compound, symmetry, case, method, remark, result
Ge8S3SeTe4, -, 2D slab, r2SCAN, -, calculated band gap 0.72 eV
tetragonal Sr-Au-Ag-Zn compound Sr2Au4AgZn3, No. 115, "neutral missing Zn atom (v_Zn) (4-fold site), pure-element reservoirs, 30-atom supercell", SevenNet-l3i5 (machine-learned potential), doubtful: it relaxed to a cell whose proportions differ from the given one's by over 8%, formation energy 0.53 eV
tetragonal Co3Fe2Mn4NiPd2, No. 107, -, SevenNet-l3i5 (machine-learned potential), doubtful: it relaxed to a cell whose proportions differ from the given one's by over 8%, volume 13.1 Å³ per atom
triclinic Ag3Cl16I2K3Os3, No. 1, dopants far apart, PBEsol, -, net spin moment of the cell 6 μB; largest spin moment on one atom 1.119 μB; interaction energy of the pair (negative for attraction) -0.002 eV